{"formula": "SO", "sg": "P31, #144", "xc": "r2SCAN+rVV10", "average volume per atom [Å^3/atom]": 19.9}
{"formula": "Zn3AlCrN4", "sg": "Pmn21", "xc": "r2SCAN", "remark": "the magnetic order is undecided", "net magnetization [μB per atom]": 0.11}
{"formula": "Ti2Nb7WTe4Se12", "sg": "P-6m2, #187", "xc": "r2SCAN", "net magnetization [μB per atom]": 0.00}
{"formula": "SrB2O3(OH)2", "sg": "Cm, #8", "xc": "r2SCAN+rVV10", "average volume per atom [Å^3/atom]": 9.9}
{"formula": "MoGa2Si", "sg": "C2/c", "xc": "PET-MAD, harmonic, on a structure that the potential relaxed and DFT didn't", "lowest Γ-point optical phonon frequency from a machine-learned potential (negative if imaginary) [1/cm]": 26, "MLIP highest zone-center phonon frequency without the non-analytical correction [1/cm]": 471, "minimum phonon frequency over cell-doubling q-points with a machine-learned interatomic potential (negative values denote imaginary frequencies) [1/cm]": 14, "largest imaginary phonon frequency from a machine-learning potential (given as negative, 0 if none) [1/cm]": 0, "MLIP maximum phonon frequency [1/cm]": 471, "MLIP-predicted mean phonon wavenumber [1/cm]": 202}
{"formula": "PdO2", "sg": "P-3m1, #164", "case": "(0001) surface", "xc": "r2SCAN+rVV10", "specific surface energy [J/m2]": 0.24}
{"formula": "ZnMoO4", "sg": "P63mc, #186", "xc": "r2SCAN", "ρ [g cm⁻³]": 2.45, "formation energy ΔEcp relative to the most competing phases [meV/atom]": 43, "cohesive energy [eV/atom]": 5.02, "experiment": "ZnMoO4 (P-1): density = 4.34 g/cm³"}
{"formula": "Fe12ThO20", "sg": "F23, #196", "xc": "r2SCAN+U", "highest magnetic moment on any atom [μB]": 3.61, "magnetic polarization J [T]": 0.00, "ferromagnetic stabilization energy relative to the lowest competing magnetic order [meV per magnetic atom]": -309}
{"formula": "Ta2O2N", "sg": "P-6c2, #188", "xc": "r2SCAN", "ρ [g cm⁻³]": 11.62, "formation energy ΔEcp relative to the most competing phases [meV/atom]": 45, "cohesive energy [eV/atom]": 7.52, "electronic DOS g(EF) [per eV per atom]": 0.01}
{"formula": "ScGeNbO6", "sg": "P-1, #2", "xc": "the learned potential PET-MAD, at its own relaxed structure and not DFT's", "volume V after geometry optimisation with a machine-learned force field [Å^3/atom]": 12.04, "MLFF-predicted E_form after MLFF relaxation [eV/atom]": -2.770, "machine-learned force field energy above the hull of competing phases at MLFF-optimised geometries [meV/atom]": 82}
{"formula": "Co4NiB", "sg": "Cmcm, #63", "xc": "r2SCAN", "remark": "the magnetic order is undecided", "highest magnetic moment on any atom [μB]": 2.11, "magnetic polarization J [T]": 1.49, "abs(P(EF)) [%]": 52, "ferromagnetic stabilization energy relative to the lowest competing magnetic order [meV per magnetic atom]": 0.0}
{"formula": "VRu2B", "sg": "I-4", "xc": "r2SCAN", "average volume per atom [Å^3/atom]": 11.5}
{"formula": "LiCaP", "sg": "Imm2", "xc": "LAK", "ρ [g cm⁻³]": 2.22}
{"formula": "Fe5N", "sg": "P-6m2, #187", "xc": "r2SCAN", "net magnetization [μB per atom]": 0.00}
{"formula": "YCr2SiC", "sg": "Cmcm, #63", "xc": "r2SCAN", "highest magnetic moment on any atom [μB]": 1.86, "magnetic polarization J [T]": 0.00, "abs(P(EF)) [%]": 0.00, "ferromagnetic stabilization energy relative to the lowest competing magnetic order [meV per magnetic atom]": -227}
{"formula": "Fe2HfSe4", "sg": "P-1", "xc": "r2SCAN+rVV10", "average volume per atom [Å^3/atom]": 23.0}